DFT results

Crystal, Case, Method, Remark, Shortest adsorbate–surface P–Ti distance [Å], Shortest adsorbate–surface H–Ti distance [Å]
PH₃ on an otherwise clean Ti(0001) surface, "coverage 0.84 per nm², reacted: split into P (on Ti) and 3 × H (on Ti), 3 P-H bonds opened", r2SCAN+rVV10, the slab's magnetism is unchecked; the slab's magnetism is probably much exaggerated, 2.37, 1.96